DFT results

Q: What does PBE with spin-orbit coupling in second variation give for tetragonal MnPt [P4/mmm]?
A: The PBE orbital magnetic moment of the most magnetic atom is 0.035 μ_B.

Q: What does r2SCAN meta-GGA give for YB6 [Pm-3m]?
A: The rigidity modulus is 86 GPa and the elastic modulus is 223 GPa.
In experiments on it, the Young's modulus is 383 GPa.

Task: estimate the r2SCAN meta-GGA result for cubic TiPtSi [F4̄3m].
Answer: mean atomic volume 17 A^3/atom

Q: What does a study of an altermagnet's splitting in HSE06 (with r2SCAN's k-mesh correction) give for tetragonal MnH₂ [P4₁2₁2]?
A: The mean altermagnetic spin-splitting energy calculated with the HSE06 hybrid functional is 0.011 eV.

Task: estimate the r2SCAN meta-GGA result for tetragonal CsTi₂O₃F₃ [I4₁].
Answer: mean atomic volume 15 A^3/atom

Q: What does GGA-PBE give for Al2V4O13 [C2/m]?
A: The mean atomic volume is 22 A^3/atom.

Q: What does r2SCAN+rVV10 give for tetragonal Cu₂AlBS₄ [I4̄]?
A: The mean atomic volume is 16 A^3/atom.

Q: What does the RPA on formation and cohesion (on PBEsol's orbitals) give for hexagonal BaCuSb [P6₃/mmc]?
A: The random-phase-approximation (RPA) formation energy is -0.84 eV/atom and the RPA atomization energy per atom is 3.41 eV/atom.

Q: What does HSE06 hybrid DFT give for tetragonal KTlH₄ [I4₁/a]?
A: The computed bandgap is 3.9 eV.

Task: estimate the r2SCAN+rVV10 result for rhombohedral LiFeScS₃ [R3c].
Answer: maximum altermagnetic splitting ΔE_max 0.28 eV and energy of the lowest non-altermagnetic order relative to the lowest altermagnetic order 26.9 meV per magnetic atom

Q: What does r2SCAN+U give for monoclinic ScCr₂F₇ [C2/m]?
A: The density is 3.38 g/cm³ and the decomposition energy ΔE_d (compound minus competing phases) is 41 meV atom⁻¹.

Task: estimate the r2SCAN meta-GGA result for hexagonal Fe₃GaGe₂ [P6/mmm].
Answer: formation energy from the elements -0.1 eV/atom